Within r2SCAN meta-GGA, PdVSe<sub>4</sub> (space group P-3m1) is found to have a ρ of 6.11 g/cm³, a decomposition energy (negative if stable) of 43 meV/atom, an atomisation energy per atom of 3.69 eV/atom and a density of states at the Fermi level of 0.30 per eV per atom.